In2SnTe3S2 in P1 / HSE06 (remark: doubtful: it includes the strain energy of another functional's geometry) / energy of mixing from In2SnS5 and In2SnTe5 in the P1 structure 21.57 meV/atom
In2SnTe2S3 in P1 / PBEsol (remark: doubtful: the cell and its end members may not have kept one structure) / energy of mixing from In2SnS5 and In2SnTe5 in the P1 structure 26.01 meV/atom